Simulation summary

At the DFT-r2SCAN level, monoclinic LaRuH5 [P2_1/m, no. 11] shows an imaginary dielectric function ε2 (interband only) at 3 eV of 6.1 and an imaginary dielectric function ε2 (interband only) at 5 eV of 6.8.
According to DFT-r2SCAN, tetragonal Y2PdAu [P4/mmm, no. 123] has an imaginary dielectric function ε2 (interband only) at 0.5 eV of 42, an imaginary dielectric function ε2 (interband only) at 0.75 eV of 19, an imaginary dielectric function ε2 (interband only) at 1 eV of 14, an imaginary dielectric function ε2 (interband only) at 1.25 eV of 12, an imaginary dielectric function ε2 (interband only) at 1.5 eV of 7.1 and an imaginary dielectric function ε2 (interband only) at 2 eV of 4.0.
According to r²SCAN+rVV10, orthorhombic ZnGaSnSb3 [Imm2, no. 44] has an imaginary dielectric function ε2 (interband only) at 3 eV of 21 and an imaginary dielectric function ε2 (interband only) at 5 eV of 9.5.
According to DFT-r2SCAN, tetragonal Sr4LaIn5 [P4/mmm, no. 123] has an imaginary dielectric function ε2 (interband only) at 3 eV of 6.1 and an imaginary dielectric function ε2 (interband only) at 5 eV of 4.5.
At the DFT-r2SCAN level, orthorhombic CaAu5Zn2 [Immm, no. 71] shows an imaginary dielectric function ε2 (interband only) at 0.5 eV of 93, an imaginary dielectric function ε2 (interband only) at 0.75 eV of 53, an imaginary dielectric function ε2 (interband only) at 1 eV of 42, an imaginary dielectric function ε2 (interband only) at 1.25 eV of 38, an imaginary dielectric function ε2 (interband only) at 1.5 eV of 22 and an imaginary dielectric function ε2 (interband only) at 2 eV of 13.
According to DFT-r2SCAN, VMo5Si2 [P-4m2] has an imaginary dielectric function ε2 (interband only) at 0.5 eV of 65, an imaginary dielectric function ε2 (interband only) at 0.75 eV of 48, an imaginary dielectric function ε2 (interband only) at 1 eV of 40, an imaginary dielectric function ε2 (interband only) at 1.25 eV of 32, an imaginary dielectric function ε2 (interband only) at 1.5 eV of 36 and an imaginary dielectric function ε2 (interband only) at 2 eV of 36.
At the DFT-r2SCAN level, tetragonal Ti5Co4Ag [P4/mmm, no. 123] shows an imaginary dielectric function ε2 (interband only) at 0.5 eV of 74, an imaginary dielectric function ε2 (interband only) at 0.75 eV of 36, an imaginary dielectric function ε2 (interband only) at 1 eV of 20, an imaginary dielectric function ε2 (interband only) at 1.25 eV of 15, an imaginary dielectric function ε2 (interband only) at 1.5 eV of 18 and an imaginary dielectric function ε2 (interband only) at 2 eV of 17.
At the DFT-r2SCAN level, hexagonal HfRhSn [P-62m, no. 189] shows an imaginary dielectric function ε2 (interband only) at 0.5 eV of 4.0, an imaginary dielectric function ε2 (interband only) at 0.75 eV of 9.8, an imaginary dielectric function ε2 (interband only) at 1 eV of 14, an imaginary dielectric function ε2 (interband only) at 1.25 eV of 26, an imaginary dielectric function ε2 (interband only) at 1.5 eV of 18 and an imaginary dielectric function ε2 (interband only) at 2 eV of 20.
At the DFT-r2SCAN level, Zr10Ga6C [P-31m] shows an imaginary dielectric function ε2 (interband only) at 3 eV of 14 and an imaginary dielectric function ε2 (interband only) at 5 eV of 9.5.
At the DFT-r2SCAN level, YMg5Ir2 [Immm] shows an imaginary dielectric function ε2 (interband only) at 3 eV of 11 and an imaginary dielectric function ε2 (interband only) at 5 eV of 3.5.
At the DFT-r2SCAN level, tetragonal MgFe2NiC [P4/mmm, no. 123] shows an imaginary dielectric function ε2 (interband only) at 3 eV of 12 and an imaginary dielectric function ε2 (interband only) at 5 eV of 7.1.
According to DFT-r2SCAN, tetragonal LiTaH4 [P4/mmm, no. 123] has an imaginary dielectric function ε2 (interband only) at 0.5 eV of 15, an imaginary dielectric function ε2 (interband only) at 0.75 eV of 14, an imaginary dielectric function ε2 (interband only) at 1 eV of 15, an imaginary dielectric function ε2 (interband only) at 1.25 eV of 15, an imaginary dielectric function ε2 (interband only) at 1.5 eV of 19 and an imaginary dielectric function ε2 (interband only) at 2 eV of 13.
At the DFT-r2SCAN level, ScMo4 [I4/m] shows an imaginary dielectric function ε2 (interband only) at 3 eV of 27 and an imaginary dielectric function ε2 (interband only) at 5 eV of 15.
At the DFT-r2SCAN level, Hf2Cr3Ir [P63/mmc] shows an imaginary dielectric function ε2 (interband only) at 3 eV of 19 and an imaginary dielectric function ε2 (interband only) at 5 eV of 9.9.
At the DFT-r2SCAN level, monoclinic Mg2PdAu2 [C2/m, no. 12] shows an imaginary dielectric function ε2 (interband only) at 3 eV of 6.8 and an imaginary dielectric function ε2 (interband only) at 5 eV of 4.3.
At the DFT-r2SCAN level, trigonal Mg3PdAg2 [P-3m1, no. 164] shows an imaginary dielectric function ε2 (interband only) at 3 eV of 5.5 and an imaginary dielectric function ε2 (interband only) at 5 eV of 3.3.
According to DFT-r2SCAN, monoclinic CoTeSe2 [C2/m, no. 12] has an imaginary dielectric function ε2 (interband only) at 0.5 eV of 7.1, an imaginary dielectric function ε2 (interband only) at 0.75 eV of 18, an imaginary dielectric function ε2 (interband only) at 1 eV of 30, an imaginary dielectric function ε2 (interband only) at 1.25 eV of 28, an imaginary dielectric function ε2 (interband only) at 1.5 eV of 26 and an imaginary dielectric function ε2 (interband only) at 2 eV of 19.
At the DFT-r2SCAN level, monoclinic Ba2Pd2In3 [C2/m, no. 12] shows an imaginary dielectric function ε2 (interband only) at 3 eV of 9.1 and an imaginary dielectric function ε2 (interband only) at 5 eV of 4.4.
At the DFT-r2SCAN level, CaCuGe3 [P2/m] shows an imaginary dielectric function ε2 (interband only) at 3 eV of 18 and an imaginary dielectric function ε2 (interband only) at 5 eV of 7.6.
At the DFT-r2SCAN level, tetragonal Pd5CdSe [P4/mmm, no. 123] shows an imaginary dielectric function ε2 (interband only) at 0.5 eV of 30, an imaginary dielectric function ε2 (interband only) at 0.75 eV of 45, an imaginary dielectric function ε2 (interband only) at 1 eV of 67, an imaginary dielectric function ε2 (interband only) at 1.25 eV of 51, an imaginary dielectric function ε2 (interband only) at 1.5 eV of 40 and an imaginary dielectric function ε2 (interband only) at 2 eV of 19.
According to DFT-r2SCAN, YPd8Zn2 [C2/m] has an imaginary dielectric function ε2 (interband only) at 3 eV of 12 and an imaginary dielectric function ε2 (interband only) at 5 eV of 5.9.
According to DFT-r2SCAN, hexagonal LiTb5Sn3 [P6_3/mcm, no. 193] has an imaginary dielectric function ε2 (interband only) at 3 eV of 11 and an imaginary dielectric function ε2 (interband only) at 5 eV of 9.3.
According to DFT-r2SCAN, tetragonal Ca4ZnIn3 [P4/mmm, no. 123] has an imaginary dielectric function ε2 (interband only) at 3 eV of 7.4 and an imaginary dielectric function ε2 (interband only) at 5 eV of 4.3.
At the DFT-r2SCAN level, tetragonal ordered Mg1.5Hg0.5Pt [P4/mmm, no. 123] shows an imaginary dielectric function ε2 (interband only) at 3 eV of 7.1 and an imaginary dielectric function ε2 (interband only) at 5 eV of 3.9.
According to DFT-r2SCAN, orthorhombic Ba3Ni2Ga9 [Immm, no. 71] has an imaginary dielectric function ε2 (interband only) at 0.5 eV of 47, an imaginary dielectric function ε2 (interband only) at 0.75 eV of 38, an imaginary dielectric function ε2 (interband only) at 1 eV of 34, an imaginary dielectric function ε2 (interband only) at 1.25 eV of 31, an imaginary dielectric function ε2 (interband only) at 1.5 eV of 29 and an imaginary dielectric function ε2 (interband only) at 2 eV of 21.
According to DFT-r2SCAN, Ca2Pt3Si [P63/mmc] has an imaginary dielectric function ε2 (interband only) at 3 eV of 11 and an imaginary dielectric function ε2 (interband only) at 5 eV of 6.2.
According to DFT-r2SCAN, orthorhombic HfNiAl3 [Pnma, no. 62] has an imaginary dielectric function ε2 (interband only) at 0.5 eV of 59, an imaginary dielectric function ε2 (interband only) at 0.75 eV of 36, an imaginary dielectric function ε2 (interband only) at 1 eV of 28, an imaginary dielectric function ε2 (interband only) at 1.25 eV of 30, an imaginary dielectric function ε2 (interband only) at 1.5 eV of 27 and an imaginary dielectric function ε2 (interband only) at 2 eV of 22.
At the DFT-r2SCAN level, hexagonal NbPtCu [P-6m2, no. 187] shows an imaginary dielectric function ε2 (interband only) at 0.5 eV of 43, an imaginary dielectric function ε2 (interband only) at 0.75 eV of 21, an imaginary dielectric function ε2 (interband only) at 1 eV of 19, an imaginary dielectric function ε2 (interband only) at 1.25 eV of 21, an imaginary dielectric function ε2 (interband only) at 1.5 eV of 23 and an imaginary dielectric function ε2 (interband only) at 2 eV of 18.
At the DFT-r2SCAN level, monoclinic YMg3Rh [P2_1/m, no. 11] shows an imaginary dielectric function ε2 (interband only) at 0.5 eV of 90, an imaginary dielectric function ε2 (interband only) at 0.75 eV of 69, an imaginary dielectric function ε2 (interband only) at 1 eV of 47, an imaginary dielectric function ε2 (interband only) at 1.25 eV of 30, an imaginary dielectric function ε2 (interband only) at 1.5 eV of 22 and an imaginary dielectric function ε2 (interband only) at 2 eV of 15.
According to DFT-r2SCAN, monoclinic Mo2Rh5Pt5 [C2/m, no. 12] has an imaginary dielectric function ε2 (interband only) at 0.5 eV of 172, an imaginary dielectric function ε2 (interband only) at 0.75 eV of 111, an imaginary dielectric function ε2 (interband only) at 1 eV of 91, an imaginary dielectric function ε2 (interband only) at 1.25 eV of 81, an imaginary dielectric function ε2 (interband only) at 1.5 eV of 71 and an imaginary dielectric function ε2 (interband only) at 2 eV of 49.
According to DFT-r2SCAN, orthorhombic MoPdPt [Pmmn, no. 59] has an imaginary dielectric function ε2 (interband only) at 3 eV of 32 and an imaginary dielectric function ε2 (interband only) at 5 eV of 7.6.
According to r²SCAN+rVV10, rhombohedral Sn2BiSb [R-3m, no. 166] has an imaginary dielectric function ε2 (interband only) at 0.5 eV of 17, an imaginary dielectric function ε2 (interband only) at 0.75 eV of 58, an imaginary dielectric function ε2 (interband only) at 1 eV of 106, an imaginary dielectric function ε2 (interband only) at 1.25 eV of 59, an imaginary dielectric function ε2 (interband only) at 1.5 eV of 39 and an imaginary dielectric function ε2 (interband only) at 2 eV of 15.